DFT results

According to r²SCAN+rVV10 with HSE06 band edges, In4Te3 (010)/YF3 (010) has a valence band lineup (In4Te3 measured from YF3) of 6.33 eV and a conduction band lineup (In4Te3 measured from YF3) of -3.52 eV.

According to r²SCAN+rVV10 with HSE06 band edges, F-43m CdSe(110) on Pnma YF3(010) has a valence band lineup (CdSe measured from YF3) of 4.76 eV and a conduction band lineup (CdSe measured from YF3) of -4.17 eV.

According to HSE06 hybrid DFT, F-43m CdS(110) on I-42d CdGeAs2(110) (remark: not checked against measurements) has a valence band lineup (CdS measured from CdGeAs2) of -1.40 eV and a conduction band lineup (CdS measured from CdGeAs2) of 0.25 eV.

According to r²SCAN+rVV10 with HSE06 band edges, ZnSnF6 (01-12)/RbSmS2 (10-14) (remark: 4f levels left out) has a valence band lineup (ZnSnF6 measured from RbSmS2) of -5.88 eV and a conduction band lineup (ZnSnF6 measured from RbSmS2) of -2.64 eV.

At the r²SCAN+rVV10 with HSE06 band edges level, hexagonal ZnS (10-10) [4H polytype]/Sr3As4 (110) shows a valence band lineup (ZnS measured from Sr3As4) of -1.41 eV and a conduction band lineup (ZnS measured from Sr3As4) of 0.90 eV.

At the r²SCAN+rVV10 level, CuCl (110)/CuGaS2 (110) (remark: this method missed its lab check) shows a valence band lineup (CuCl measured from CuGaS2) of 0.39 eV and a conduction band lineup (CuCl measured from CuGaS2) of -0.01 eV.

According to r²SCAN+rVV10 with dielectric-dependent hybrid r²SCAN band edges, AlInP2 (112) [zincblende (110)]/InGaAs2 (100) [zincblende (110)], fit 4 (remark: not checked against measurements) has a valence band lineup (AlInP2 measured from InGaAs2) of -0.90 eV and a conduction band lineup (AlInP2 measured from InGaAs2) of 0.89 eV.

According to r²SCAN+rVV10 with HSE06 band edges, c-BN (110)/AlGaN2 (100) [wurtzite (11-20)] has a valence band lineup (BN measured from AlGaN2) of -0.29 eV and a conduction band lineup (BN measured from AlGaN2) of 1.12 eV.

At the r²SCAN+rVV10 with HSE06 band edges level, AlGaAs2 (112) [zincblende (110)]/Si (110), fit 3 (remark: not checked against measurements) shows a valence band lineup (AlGaAs2 measured from Si) of -0.15 eV and a conduction band lineup (AlGaAs2 measured from Si) of 0.49 eV.

According to HSE06 hybrid DFT, InGaP2 (112) [zincblende (110)]/CdSnP2 (110), fit 3 (remark: not checked against measurements) has a valence band lineup (InGaP2 measured from CdSnP2) of -0.08 eV and a conduction band lineup (InGaP2 measured from CdSnP2) of 0.52 eV.

At the r²SCAN+rVV10 with HSE06 band edges level, Mg4Nb2O9 (0001)/AlN (10-10) shows a valence band lineup (Mg4Nb2O9 measured from AlN) of -1.97 eV and a conduction band lineup (Mg4Nb2O9 measured from AlN) of -2.37 eV.

At the r²SCAN+rVV10 with HSE06 band edges level, P42/mnm MgH2(100) on Fm-3m ZrO2(111) shows a valence band lineup (MgH2 measured from ZrO2) of 0.52 eV and a conduction band lineup (MgH2 measured from ZrO2) of 0.41 eV.

At the r²SCAN+rVV10 with HSE06 band edges level, cubic LaAlO3 (110)/Sr3BiN (110) shows a valence band lineup (LaAlO3 measured from Sr3BiN) of -4.13 eV and a conduction band lineup (LaAlO3 measured from Sr3BiN) of 0.02 eV.

At the r²SCAN+rVV10 with HSE06 band edges level, I41/a SrZnF4(112) on I4/mmm Ba2ZrS4(110) shows a valence band lineup (SrZnF4 measured from Ba2ZrS4) of -4.34 eV and a conduction band lineup (SrZnF4 measured from Ba2ZrS4) of 1.95 eV.

At the r²SCAN+rVV10 with dielectric-dependent hybrid r²SCAN band edges level, AgI (100)/InGaSb2 (001) [zincblende (100)], fit 4 (remark: not checked against measurements) shows a valence band lineup (AgI measured from InGaSb2) of -1.26 eV and a conduction band lineup (AgI measured from InGaSb2) of 1.65 eV.

At the r²SCAN+rVV10 with HSE06 band edges level, SrBiO3 (010)/ZnRh2O4 (110) shows a valence band lineup (SrBiO3 measured from ZnRh2O4) of 0.35 eV and a conduction band lineup (SrBiO3 measured from ZnRh2O4) of -1.49 eV.

According to r²SCAN+rVV10 with HSE06 band edges, F-43m AlAs(110) on I-42d ZnSiAs2(101) has a valence band lineup (AlAs measured from ZnSiAs2) of -0.46 eV and a conduction band lineup (AlAs measured from ZnSiAs2) of -0.17 eV.

According to r²SCAN+rVV10 with HSE06 band edges, GaP (110)/CuAlS2 (110) (remark: not checked against measurements) has a valence band lineup (GaP measured from CuAlS2) of 0.66 eV and a conduction band lineup (GaP measured from CuAlS2) of -0.27 eV.

According to r²SCAN+rVV10 with HSE06 band edges, Fm-3m CaSe(100) on Fd-3m MgAl2O4(100) has a valence band lineup (CaSe measured from MgAl2O4) of 2.78 eV and a conduction band lineup (CaSe measured from MgAl2O4) of -1.65 eV.

At the r²SCAN+rVV10 with HSE06 band edges level, Mg3Nb6O11 (0001)/AlN (10-10) shows a valence band lineup (Mg3Nb6O11 measured from AlN) of 1.23 eV and a conduction band lineup (Mg3Nb6O11 measured from AlN) of -3.23 eV.

At the r²SCAN+rVV10 with HSE06 band edges level, AlInP2 (100) [zincblende (110)]/Sr3SiO (100) shows a valence band lineup (AlInP2 measured from Sr3SiO) of -0.79 eV and a conduction band lineup (AlInP2 measured from Sr3SiO) of 0.72 eV.

At the r²SCAN+rVV10 with HSE06 band edges level, Cs2PtC2 (11-20)/BeS (110) shows a valence band lineup (Cs2PtC2 measured from BeS) of 2.47 eV and a conduction band lineup (Cs2PtC2 measured from BeS) of -0.09 eV.

At the r²SCAN+rVV10 with HSE06 band edges level, Gd3NbO7 (010)/AlGaN2 (100) [wurtzite (11-20)] (remark: 4f levels left out) shows a valence band lineup (Gd3NbO7 measured from AlGaN2) of 0.12 eV and a conduction band lineup (Gd3NbO7 measured from AlGaN2) of -0.01 eV.

According to r²SCAN+rVV10 with HSE06 band edges, Ca4Bi2O (001)/YTaO4 (11-1) has a valence band lineup (Ca4Bi2O measured from YTaO4) of 4.78 eV and a conduction band lineup (Ca4Bi2O measured from YTaO4) of 0.07 eV.